Relaxed structures from a DFT study of the aqueous cleavage of the Si-N bond of SiF3-N(SiH3)2 (a cluster model of silicon nitride) by OH⁻; 1 further explicit water

They can include metastable forms and fragments. Learned potentials proposed many of the starting structures.

The reactants' complex (3 F, 9 H, 1 N, 2 O and 3 Si atoms, charge -1, singlet), relaxed in B3LYP-D4 in a continuum of water:
18
pbc="F F F"
F -1.671 1.903 -2.057
Si -0.478 1.014 -1.484
F 0.722 2.044 -1.319
F -0.091 0.003 -2.649
N -0.877 0.19 -0.08
Si -0.952 -1.578 0.016
Si -1.324 1.08 1.384
O 2.494 -0.446 1.459
O 2.819 -0.485 -1.06
H -1.09 -1.892 1.456
H 0.277 -2.18 -0.542
H -2.132 -2.081 -0.724
H -1.331 2.517 1.026
H -2.666 0.648 1.834
H -0.333 0.821 2.453
H 1.738 0.1 1.715
H 2.643 -0.467 -0.029
H 2.251 -1.19 -1.401

The products' complex (3 F, 9 H, 1 N, 2 O and 3 Si atoms, charge -1, singlet), relaxed in B3LYP-D4 in a continuum of water:
18
pbc="F F F"
F -0.13 3.534 -1.739
Si 0.668 2.09 -1.348
F 1.53 0.617 -1.013
F 0.96 1.833 -2.95
N -0.215 -1.187 0.473
Si -1.244 -2.334 -0.326
Si -0.113 -0.844 2.173
O -0.738 1.478 -0.703
O 1.789 2.963 -0.466
H -1.447 -1.909 -1.733
H -2.539 -2.359 0.395
H -0.689 -3.715 -0.34
H 0.771 -1.785 2.912
H 0.421 0.528 2.36
H -1.48 -0.945 2.738
H 0.642 -0.955 -0.045
H -0.66 0.582 -0.319
H 2.476 2.409 -0.069

An intermediate (3 F, 9 H, 1 N, 2 O and 3 Si atoms, charge -1, singlet), relaxed in B3LYP-D4 in a continuum of water:
18
pbc="F F F"
F -1.633 0.994 0.716
Si 0.054 1.242 0.602
F 1.746 1.565 0.545
F -0.222 2.852 0.394
N 0.163 0.203 -0.8
Si -1.277 -0.602 -1.368
Si 1.709 -0.021 -1.577
O -1.088 -1.739 2.702
O 0.198 0.671 2.177
H -0.892 -1.452 -2.525
H -2.324 0.331 -1.851
H -1.874 -1.509 -0.354
H 2.281 1.239 -2.114
H 2.717 -0.671 -0.703
H 1.501 -0.925 -2.738
H -0.642 -0.879 2.526
H 1.109 0.655 2.504
H -1.528 -1.954 1.865
